DFT results

When CePt4 (space group I4/mmm) is calculated with optPBE-vdW, the volume is 19.1 A^3/atom. When ordered VCuAl0.5In0.5 (space group P4/nmm) (2/2 SL) is calculated with PET-OMat-S (machine-learned potential), the volume is 14.6 A^3/atom. We ran r2SCAN meta-GGA on Ca4Sr2SeTe5 (space group C2/m) and found that its volume is 33.2 A^3/atom. We ran EAM (force field) on Al2NiCoTi (space group Pm) (1/1 SL) (remark: doubtful: it relaxed to a cell whose proportions differ from the given one's by over 8%) and found that its volume is 14.7 A^3/atom. When ZnZrHfN (space group C2/m) (2/2 SL) is calculated with PET-OMat-S (machine-learned potential), the volume is 15.5 A^3/atom. When ordered ZrSi0.5Ge0.5 (space group Pmc21) (1/1 SL) is calculated with r2SCAN meta-GGA, the volume is 18.2 A^3/atom. We ran DFT (PBEsol) on FeMnB (space group P4/nbm) (2/2 SL) and found that its volume is 8.5 A^3/atom. When Li2SiTe3 (space group Imm2) is calculated with HSE06 hybrid DFT, the volume is 29.3 A^3/atom.